DFT results

Task: estimate the r2SCAN result for one impact of a neutral 50 eV Ar atom on bare Si(100) p(2x2) slab with tilted dimers (incident at 75° from the normal, on a line that passes 0.90 Å from Si at the top and 1.96 Å from Si 0.7 Å below the top, slab at 0 K) (remark: not checked against measurements; one trajectory, not a mean; too near zero to tell its sign).
Answer: net energy change of the relaxed slab plus any departed species at rest, relative to the pristine slab and the free projectile 0.01 eV